Computed values

| formula | symmetry | case | theory | near-Fermi-level density of states (DOS, window half-width ≈ 0.4 eV) [states/eV per atom] | degree of spin polarisation around EF [%] | highest spin moment of any atom [μ_B] |
|---|---|---|---|---|---|---|
| NiCuU₂P₄ | P-4m2 | superlattice with 1/1 periodicity | HISS | 0.141 | 14.39 | 1.843 |